Simulation summary

[r²SCAN+D3(BJ)] Sb2OSSe [C2/m]: calculated largest energy gap near the Fermi level = 1.260 eV, calculated occupied-unoccupied gap = 1.260 eV
[DFT-LDA] Sr₂AsCl (112̄0) [R3̄m], 8.9 Å film: γ_surf = 0.87 J m⁻²
[HSE] iron arsenide FeAs₄ [C2/m], (001) slab, 4.6 Å film (remark: doubtful: it includes the strain energy of another functional's geometry): γ_surf = 0.97 J m⁻²
[GGA-PBEsol] Sr2Ca2Bi2S [I4/mmm], (100) surface, 5.2 Å film: valence band maximum below the vacuum level = 3.45 eV